Formula, Symmetry, Method, Theoretical band gap [eV]
defect chalcopyrite zinc gallium sulfide, "I-4, No. 82", B1WC, 3.44
ZnAu2SiS4, "Pmn2_1, No. 31", HISS, 2.90
InGa3P4, Pm, HSE06, 1.81
chalcopyrite zinc silicon nitride, -, DD-RSH-CAM, 5.35